Calculations on the elementary step Al(C2H5)3(ads) + CuI(ads) → Al(C2H5)3I(ads) + Cu(ads) on η2-CuAl(001) (Al/Cu termination, axes b < c < a) with r²SCAN+rVV10//rev-vdW-DF2 (remark: the same calculation in rev-vdW-DF2 missed its lab check; only an estimate, as no saddle converged; the top lies below the separated reactants or products) yield an activation energy relative to the separately adsorbed reactants of 0.74 eV. With RPBE//rev-vdW-DF2, we obtain for the elementary step CHC(O)CHC(O)O* + O* → CC(O)CHC(O)O* + OH* on Pt(111) an activation energy relative to the separately adsorbed reactants of 1.46 eV. With rev-vdW-DF2, we obtain for Rh(acac)3(a) + O(a) = Rh(acac)2(a) + CH3C(O)2CHC(CH3)O(a) on Rh(100) (acac: acetylacetonate) (remark: this method missed its lab check; the path may rise further; only an estimate, as no saddle converged) an activation energy relative to the separately adsorbed reactants of 0.89 eV. Calculations on the reaction HI* + Cl* → HCl* + I* on Ru(0001) precovered with 5.9 Cl per nm² (1.02 nm² cell) with rev-vdW-DF2 (remark: this method missed its lab check on clean surfaces' barriers; the barrier may be too low, as DFT didn't follow the whole path; DFT didn't follow the whole path) yield an activation energy relative to the separately adsorbed reactants of 0.62 eV and a transition-state energy relative to the separately adsorbed products of 1.14 eV. Calculations on NiHCl* + H* → NiCl* + H2* on Al-terminated Ni2Al3(10-11) with r²SCAN+rVV10//rev-vdW-DF2 (remark: the same calculation in rev-vdW-DF2 missed its lab check; the saddle is only one stage's, and another may be higher; DFT didn't follow the whole path; the top lies below the separated reactants or products) yield an activation energy relative to the separately adsorbed reactants of 0.81 eV. With optB88-vdW//rev-vdW-DF2, we obtain for the surface reaction HfCl* + H* = Hf* + HCl* on the Hf/N-terminated (100) facet of HfN (remark: the same calculation in rev-vdW-DF2 missed its lab check; freeing the products takes more than this barrier; a lower minimum lies just before the saddle; only an estimate, as no saddle converged; a reactant or product has no intact minimum) an activation energy relative to the separately adsorbed reactants of 3.37 eV. Calculations on the reaction Ni(tmeda)Cl2* + H* → Ni(tmeda)Cl* + HCl* on Al/Ni-terminated NiAl(110) precovered with 11.0 H per nm² (1.64 nm² cell, tmeda: tetramethylethylenediamine) with optB88-vdW//rev-vdW-DF2 (remark: the same calculation in rev-vdW-DF2 missed its lab check on clean surfaces' barriers) yield an activation energy relative to the separately adsorbed reactants of 1.33 eV. Calculations on the reaction Hf(MeCp)* + H* → Hf* + MeCpH* on Si-terminated HfSi(210) (axes b < c < a) (MeCpH: 1-methylcyclopentadiene) with RPBE//rev-vdW-DF2 (remark: only an estimate, as no saddle converged) yield an activation energy relative to the separately adsorbed reactants of 2.62 eV. Calculations on the reaction TiI4* + Al* → TiI3* + AlI* on Al-terminated Al3Ti(110) precovered with 17.1 Al per nm² (surface cell area 1.4 nm²) with r²SCAN+rVV10//rev-vdW-DF2 (remark: the same calculation in rev-vdW-DF2 missed its lab check on clean surfaces' barriers; an adsorbed state may be short-lived; it may split as it lands; the surface itself rearranges; the layer rearranges into a higher form than its reference, and a lower one may exist; only an estimate, as no saddle converged) yield an activation energy relative to the separately adsorbed reactants of 0.13 eV. With RPBE//rev-vdW-DF2, we obtain for the elementary step CH2CH(CH2)O* + O* → CH2CH(CH)O* + OH* on Ir(100) an activation energy relative to the separately adsorbed reactants of 1.05 eV. Calculations on the surface reaction ZrCpCl3* + AlH3* → ZrCpCl2* + AlH3Cl* on the Al-terminated (110) surface of D0_23 ZrAl3 with optB88-vdW//rev-vdW-DF2 (remark: the same calculation in rev-vdW-DF2 missed its lab check; the saddle is mainly another motion than the bond's breaking; further bonds break past the saddle) yield an activation energy relative to the separately adsorbed reactants of 0.54 eV. Calculations on the surface step MoCl4* + SiH3* → MoCl3* + SiH3Cl* on the silicon-terminated (110) face of Mo5Si3 with optB88-vdW//rev-vdW-DF2 (remark: the same calculation in rev-vdW-DF2 missed its lab check; a bond is so stretched that an adsorbate may be little more than its pieces; the barrier may be far too high, as the path may not begin at the reactant's lowest pose; the path may not begin at the reactant's pose) yield an activation energy relative to the separately adsorbed reactants of 1.35 eV.